Simulation summary

## cubic Ca₃Pb in Pm3̄m, +1.6% [001] uniaxial strain
AM05 results
remark: doubtful
near-Fermi-level density of states (DOS, window half-width ≈ 0.2 eV): 0.298 states/eV per atom